DFT results

DFT (r2SCAN) run on CaZr2C2O [P4/nmm] finished: density = 5.45 g/cm^3, energy relative to the most stable decomposition products = 81 meV per atom, atomisation energy per atom = 6.91 eV per atom, DOS(EF) = 0.10 per eV per atom
DFT (r2SCAN) run on Ti3NbC4 [Pm-3m, cubic] finished: density = 5.66 g/cm^3, energy relative to the most stable decomposition products = 2 meV per atom, atomisation energy per atom = 7.29 eV per atom, DOS(EF) = 0.23 per eV per atom
r²SCAN+rVV10 run on Cs2CuVTe4 [Fddd] finished: density = 4.95 g/cm^3, energy relative to the most stable decomposition products = -1 meV per atom, atomisation energy per atom = 3.33 eV per atom
DFT (PBEsol) run on Bi6Cu5O12 [P-1, triclinic] finished: density = 8.22 g/cm^3, energy relative to the most stable decomposition products = 50 meV per atom
DFT (r2SCAN) run on Bi2Cu4O5 [C2] finished: density = 7.92 g/cm^3, energy relative to the most stable decomposition products = 51 meV per atom, atomisation energy per atom = 3.95 eV per atom
DFT (r2SCAN) run on Li2Ir2Zn3Ga [Pn-3m] finished: density = 10.26 g/cm^3, energy relative to the most stable decomposition products = -3 meV per atom, atomisation energy per atom = 3.51 eV per atom, DOS(EF) = 0.27 per eV per atom
r²SCAN+rVV10 run on GdAg14Cd6GaSn6Te14Se14 [P1, triclinic] finished: density = 5.98 g/cm^3, energy relative to the most stable decomposition products = 75 meV per atom, atomisation energy per atom = 3.08 eV per atom
optB86b-vdW run on Li6LaYAs4 [P-3m1, trigonal] finished: density = 4.35 g/cm^3, energy relative to the most stable decomposition products = 2 meV per atom
DFT (r2SCAN) run on LiBa3LuSi2N6 [Cc, monoclinic] finished: density = 5.63 g/cm^3, energy relative to the most stable decomposition products = 75 meV per atom, atomisation energy per atom = 5.06 eV per atom
DFT (r2SCAN) run on NbGe2 [Cmcm, orthorhombic] finished: density = 7.86 g/cm^3, atomisation energy per atom = 4.90 eV per atom, DOS(EF) = 0.507 per eV per atom [experiment: NbGe2 (CrSi2 type, P6222): density = 8.2 g/cm³ (x-ray density)]
r²SCAN+U run on WO2 [P4_2/mnm, tetragonal] finished: density = 10.23 g/cm^3, DOS(EF) = 0.05 per eV per atom [experiment: WO2 (monoclinic, P21/c): density = 10.82 g/cm³ (X-ray density)]
DFT (r2SCAN) run on Al2TeO6 [Pbcn] finished: density = 5.40 g/cm^3, energy relative to the most stable decomposition products = 35 meV per atom, atomisation energy per atom = 5.29 eV per atom
r²SCAN+rVV10 run on RbSiF5 [P-3m1, trigonal] finished: density = 3.13 g/cm^3, energy relative to the most stable decomposition products = 14 meV per atom, atomisation energy per atom = 4.87 eV per atom
DFT (r2SCAN) run on Sm2HfN3 [P-3m1] finished: density = 10.10 g/cm^3, energy relative to the most stable decomposition products = 14 meV per atom, DOS(EF) = 0.18 per eV per atom
DFT (r2SCAN) run on Na2Co3Fe3Se6 [P3, trigonal] finished: density = 5.33 g/cm^3, energy relative to the most stable decomposition products = 86 meV per atom, atomisation energy per atom = 3.75 eV per atom
r²SCAN+rVV10 run on Ba5Sb4Te3 [P-3m1, trigonal] finished: density = 5.41 g/cm^3, energy relative to the most stable decomposition products = 58 meV per atom, atomisation energy per atom = 3.94 eV per atom, DOS(EF) = 0.11 per eV per atom
DFT (PBEsol) run on NaZr2N3 [Immm, orthorhombic] finished: density = 5.67 g/cm^3, energy relative to the most stable decomposition products = 35 meV per atom
DFT (r2SCAN) run on WGa2 [I4/mmm] finished: density = 11.77 g/cm^3, atomisation energy per atom = 4.27 eV per atom, DOS(EF) = 0.66 per eV per atom
DFT (r2SCAN) run on Ca4AuSb2 [I-42d, tetragonal] finished: density = 4.84 g/cm^3, energy relative to the most stable decomposition products = 81 meV per atom, atomisation energy per atom = 3.44 eV per atom, DOS(EF) = 0.49 per eV per atom
DFT (r2SCAN) run on Cu3HfS4 [Amm2, orthorhombic] finished: density = 5.77 g/cm^3, energy relative to the most stable decomposition products = 43 meV per atom, atomisation energy per atom = 4.54 eV per atom, DOS(EF) = 0.50 per eV per atom
r²SCAN+U run on LiCaMg4Cr4Si5O20(AsO4) [I-4c2, tetragonal] finished: density = 3.90 g/cm^3
DFT (r2SCAN) run on Ni3Pt5 [Cmmm, orthorhombic] finished: density = 17.38 g/cm^3, energy relative to the most stable decomposition products = 29 meV per atom, atomisation energy per atom = 5.39 eV per atom, DOS(EF) = 1.18 per eV per atom
r²SCAN+rVV10 run on In2Se3 [Cm, monoclinic] finished: density = 5.94 g/cm^3, energy relative to the most stable decomposition products = 7 meV per atom, atomisation energy per atom = 3.33 eV per atom [experiment: In2Se3 (P63/mmc): density = 5.67 g/cm³; In2Se3 (phase not stated): cohesive energy = 3.05 eV per atom (heats of formation)]
DFT (r2SCAN) run on Nb4P2N3 [P-3m1, trigonal] finished: density = 7.04 g/cm^3, energy relative to the most stable decomposition products = 198 meV per atom, atomisation energy per atom = 6.17 eV per atom, DOS(EF) = 0.40 per eV per atom
r²SCAN+rVV10 run on K24Hg4BiAsTe10 [R3m, rhombohedral] finished: density = 3.34 g/cm^3, energy relative to the most stable decomposition products = 16 meV per atom, atomisation energy per atom = 2.38 eV per atom
DFT (r2SCAN) run on LiMgAl3TiSi2O12 [P21] finished: density = 3.18 g/cm^3, energy relative to the most stable decomposition products = 42 meV per atom, atomisation energy per atom = 6.22 eV per atom
r²SCAN+rVV10 run on NaAlSi [P4/nmm, tetragonal] finished: density = 2.11 g/cm^3, energy relative to the most stable decomposition products = -101 meV per atom, atomisation energy per atom = 3.37 eV per atom, DOS(EF) = 0.12 per eV per atom
DFT (r2SCAN) run on BaSr2In6O12 [P-6] finished: density = 6.91 g/cm^3, energy relative to the most stable decomposition products = 18 meV per atom, atomisation energy per atom = 4.76 eV per atom
r²SCAN+rVV10 run on AlSbO3 [P6_322, hexagonal] finished: density = 4.71 g/cm^3, energy relative to the most stable decomposition products = 1 meV per atom, atomisation energy per atom = 5.43 eV per atom
DFT (r2SCAN) run on Be3Al2P4 [I-42m] finished: density = 2.31 g/cm^3, energy relative to the most stable decomposition products = 62 meV per atom, atomisation energy per atom = 4.02 eV per atom
r²SCAN+rVV10 run on Pa2CBr [R-3m, rhombohedral] finished: density = 11.66 g/cm^3, energy relative to the most stable decomposition products = 54 meV per atom, atomisation energy per atom = 6.54 eV per atom, DOS(EF) = 0.97 per eV per atom
DFT (r2SCAN) run on AcTcGe3 [Pm-3n] finished: density = 8.71 g/cm^3, atomisation energy per atom = 4.70 eV per atom, DOS(EF) = 0.62 per eV per atom